Calculated properties

We ran r2SCAN+U on triclinic NiV2O6 and found that its density is 4.36 g/cm³ and its energy above competing phases is 0 meV/atom.
When the (211) facet of HgSnAs2 [I-42d] is calculated with DFT (r2SCAN), the surface energy is 0.45 J/m².
When Ti2N2F [I4/mmm] is calculated with DFT (r2SCAN), the volume is 10.5 Å³ per atom.
When TlYTe4 [P4/mcc] is calculated with hybrid DFT (HSE06), the theoretical band gap is 0.39 eV.
We ran Boltzmann equation in r2SCAN+U, with Na's mass set to 7 on NaCuO2 [Cmcm] (temperature: 300, mass of: Na, mass: 7.0) and found that its mean lattice thermal conductivity at 300 K by the Boltzmann equation in r2SCAN+U, with one element's mass changed is 13.83 W/(m K), its lattice thermal conductivity in its best direction at 300 K by the Boltzmann equation in r2SCAN+U, with one element's mass changed is 29.59 W/(m K), its lattice thermal conductivity in its worst direction at 300 K by the Boltzmann equation in r2SCAN+U, with one element's mass changed is 5.33 W/(m K), its ratio of the best direction's lattice thermal conductivity to the worst's at 300 K by the Boltzmann equation in r2SCAN+U, with one element's mass changed is 5.55, its mean lattice thermal conductivity with one isotope of each element at 300 K by the Boltzmann equation in r2SCAN+U, with one element's mass changed is 13.96 W/(m K) and its mean width of the phonons, as a share of their frequency, at 300 K by the Boltzmann equation in r2SCAN+U, with one element's mass changed is 3.40 %.
When Sr3PbS4 [Pm-3m] is calculated with hybrid DFT (HSE06), the theoretical least direct gap is 1.91 eV.
We ran r2SCAN+rVV10 on ordered Sn0.5Ge0.5Te [R3m] and found that its volume is 29.6 Å³ per atom.
When CaMnSn [P4/nmm] (double counting: fixed, bands: r2scan, kelvin: 600) is calculated with r2SCAN+DMFT at 600 K with a fixed double counting, paramagnetic, with an assumed rate for phonons, the resistivity at 600 K by DMFT is 972 μΩ cm and the paramagnet's Seebeck coefficient at 600 K by DMFT is 14 μV/K.
When NbC8 [P6/mmm] is calculated with DFT (PBEsol), the logarithmic mean energy of the phonons that couple is 29.6 meV, the London penetration depth without defects is 59 nm, the coherence length without defects is 170 nm, the spread of the superconducting gap over the Fermi surface is 108 % and the product of λ and the phonons' mean square energy is 1451 meV².
When Mn5Ti4O18 [P-1] is calculated with DFT (r2SCAN), the magnetic moment is 0.00 μB per atom.
We ran HSE06+D3 on Al5BiSb4 [R3m] and found that its formation energy is -0.12 eV per atom.
We ran DFT (r2SCAN) on the (211) facet of RaAu [Pnma] and found that its work function is 2.36 eV.